Compound & Space group & System & Functional & Remark & Result \\
\hline
(0001) beta-MoSi₂ surface & - & 11.0 Å thin film & r²SCAN & doubtful: it includes the strain energy of another functional's geometry & surface energy 2.1 J/m2 \\
MgCdZnO₃ & Cm & In_Zn, sublattice concentration 1/6 & GGA-PBEsol & - & cell parameter a 11.15 Å; lattice parameter b 3.334 Å; cell length c 4.761 Å; average distance from the dopant site to its 4 nearest neighbors 2.081 Å; relative change in mean atomic volume 2.151 % \\